Calculated properties

## thermal ALD of Mo on Mo(110) using sequential pulses of Cp2MoH2, O3 and H2, doses: 10 Pa for 2 s then 100 Pa for 10 s then 100 Pa for 10 s, with 5 s purges
a mean-field microkinetic model on optB88-vdW//rev-vdW-DF2 (worse than guessing on published processes) results
remark: this model missed its lab check; the model has no sink for the precursor's carbon, so any that stays limits growth; saturation is unsure, as dense layers rebuild the surface; no growth of Mo, with solid MoO2 favoured; that may be false, as this functional puts deposition too far uphill
net per-cycle Mo growth at 100 °C: 0.00 atoms/nm²

## XeF2 on an unsupported h-BN monolayer, coverage 0.74 per nm², intact
RPBE-D3//r²SCAN+rVV10 results
remark: not checked against measurements; at best metastable, as a reacted form is lower in r2SCAN+rVV10
adsorption energy E_ads (negative = exothermic): -0.22 eV